r²SCAN predicts that an O atom (bonded to 1 In, 2 Ga and 1 Zn; 3.69 Å from the defect) at an O vacancy holding one H (charge +1; as H on metal; the missing O was bonded to 1 In and 2 Ga; nearest metals Ga at 1.7 Å, In at 2.2 Å, Ga at 2.5 Å, Zn at 3.0 Å and Ga at 3.5 Å) in InGaZnO4 (amorphous, low density, 5.53 g/cm³) (remark: such values missed their lab check; a learned potential made the glass) has a quadrupole coupling C_Q of ¹⁷O of 2.37 MHz and a field-gradient asymmetry η of 0.44.